Computed values

We ran r2SCAN+rVV10 on rev-vdW-DF2 geometries on an ordered monolayer of the thiol C11H25NS (R-SH → RS* + H*, R = 11-aminoundecyl, H* on a surface anion) on bare rutile SnO2(110) (4.66 molecules per nm², 2 per cell) (remark: this kind of calculation missed its lab check; sensitive to the slab's thickness; such changes were mostly too negative; may be far off, as the layer closes the slab's gap) and found that its WF shift vs. uncoated substrate (flat-band vacuum-level step) is -2.47 eV.